First-principles data

formula & case & functional & remark & intrinsic activation energy of the surface step, from the adsorbed reactant [eV] & reverse barrier height, E$_b$,rev, from products at infinite separation on the surface [eV] \\
\hline
surface reaction CH$_3$CH$_2$OH(ads) → CH$_3$CH$_2$O(ads) + H(ads) on Ru(0001) precovered with 1.9 ethylcyclopentadienyl groups per nm² & lateral cell area: 1.59 nm² & optB88-vdW//rev-vdW-DF2 & the same calculation in rev-vdW-DF2 missed its lab check on clean surfaces' barriers & 0.62 & 1.36 \\